formula, system, functional, remark, quadrupole coupling C_Q of ¹¹⁵In [MHz], field-gradient asymmetry η
InGaZnO4 (amorphous), "In atom (neighbours O at 2.14, 2.16, 2.19, 2.20 and 2.20 Å; H at 1.92 Å; nearest metal In at 3.12 Å; 1.92 Å from the defect) at an O vacancy holding one H (charge -1; as H on metal; the missing O was bonded to 3 In and 1 Ga; nearest metals In at 2.1 Å, In at 2.3 Å, Ga at 2.4 Å, In at 2.6 Å and Ga at 3.7 Å)", LAK on r2SCAN geometries, "such values missed their lab check, which had only other elements; a learned potential made the glass; metals trap two of the electrons, and in HSE06 such forms are almost never as stable as charge +1", 92, 0.69